Calculations on holes in GaTe (R3m) with r2SCAN+SOC (remark: The undoped crystal's own electrons and holes change the coefficient by 10 μV/K or more up to 10¹⁸ per cm³ at 600 K and up to 10¹⁹ at 900 K, and the second set's often at heavier doping and lower temperature too. Those values hang on the gap, and on giving electrons and holes the same relaxation time. r2SCAN usually makes a gap too narrow. HSE06 gives these bands a gap of 0.87 eV) yield a peak relaxation-time-normalized power factor at 300 K of 3.0 ×10¹⁰ W/(m K² s), a peak relaxation-time-normalized power factor at 600 K of 8.2 ×10¹⁰ W/(m K² s) and a peak relaxation-time-normalized power factor at 900 K of 15 ×10¹⁰ W/(m K² s).